Calculated properties

When a freestanding nanowire (growth direction [111], diameter 1.04 nm) of RhSi [P2₁3, #198] (wire stoichiometry Rh₂₇Si₂₇, 54-atom 1D unit cell, axial current, 300 K, resolved by projection on spheres around the atoms) is calculated with r²SCAN (remark: partly reconstructed from the ideal cut), the share of the ballistic conductance (on the undercoordinated atoms) is 82.0 %.
We ran r²SCAN on a suspended (001)-oriented film, 1.7 nm in thickness, of TiSi₂ [Fddd, #70] (a < b < c, 8 atomic layers thick, T = 300 K, transport along [11̄0], projected onto atomic spheres) and found that its share of the ballistic conductance (layer 1 from the top, Ti/Si) is 19.2 %, its share of the ballistic conductance (layer 2 from the top, Ti/Si) is 10.0 %, its share of the ballistic conductance (layer 3 from the top, Ti/Si) is 10.7 % and its share of the ballistic conductance (layer 4 from the top, Ti/Si) is 10.1 %.
When a suspended (111)-oriented film, 0.74 nm in thickness, of NiAl [Pm3̄m, #221] (conduction along [101̄] at 300 K, decomposed by atomic-sphere projection, ordered array of 7.1 nitrogen adatoms per nm² on the upper face of 9 atomic layers ending in aluminum on both sides) is calculated with r²SCAN, the share of the ballistic conductance (on the adsorbed N) is 4.6 %, the share of the ballistic conductance (layer 1 from the top, Al) is 1.8 %, the share of the ballistic conductance (layer 2 from the top, Ni) is 17.2 %, the share of the ballistic conductance (layer 3 from the top, Al) is 1.4 %, the share of the ballistic conductance (layer 4 from the top, Ni) is 21.4 % and the share of the ballistic conductance (layer 5 from the top, Al) is 2.0 %.
When a freestanding nanowire (growth direction [110], diameter 1.52 nm) of Au [Fm3̄m, #225] (longitudinal transport at 300 K, 30 atoms per period, from projections onto atom-centered spheres) is calculated with r²SCAN, the share of the ballistic conductance (on the undercoordinated atoms) is 56.0 %.